Simulation summary

We ran PBEsol on the (110) surface of ScTaFe2 (Fm-3m) (6.4 Å film) (remark: doubtful) and found that its surface energy is 2.6 J/m².
When the (11-20) facet of InGaAlAs3 (P3m1) (4.1 Å film) is calculated with r2SCAN+rVV10 (remark: doubtful: it includes the strain energy of another functional's geometry), the surface energy is 0.6 J/m².